DFT results

* LiBa4TaNb2O12 (space group I4/mmm): MACE-MPA-0 (machine-learned potential) (remark: without LO-TO splitting) highest phonon wavenumber at q = 0 (without LO–TO splitting) 741 cm^-1